Simulation summary

clean Cu(111) surface, surface Cu atom (bonded to 9 Cu, and to Ga of the adsorbate; level with the adsorbate-free surface's top heavy atom; one of 2 alike) beside reacted GaI3 (split into GaI (on Cu) and 2 × I (on Cu)), areal coverage of 1.14 per square nanometer; r²SCAN on r²SCAN+rVV10 geometries (remark: other products may be lower); atoms-in-molecules (AIM) charge on Cu in the ground state -0.11 e; QTAIM charge of Cu in the presence of the core hole, including the hole's charge 0.38 e
Mo3Al (No. 223), copper diffusion via vacancies, Mo-site substitutional–vacancy pair, vacancy also on the Mo site; r2SCAN; Q_Bader(Cu), lowest-energy state -0.47 e; magnetic moment of Cu in the lowest-energy state 0 μB; ground-state relaxation volume -5.5 Å3; shortest Cu–Al interatomic distance in the most stable configuration 2.60 angstrom; shortest Cu–Mo interatomic distance in the most stable configuration 2.65 angstrom